Calculated properties

compound	space group	case	method	result
BaHfV2O8	P-3m1	Mo substituting for V, 1 in 6	r²SCAN	substitution energy E_sub 2.84 eV
K2CuNbSe4	Fddd	(010) surface, 13.4 Å film	HSE06	E_vac − E_VBM 5.19 eV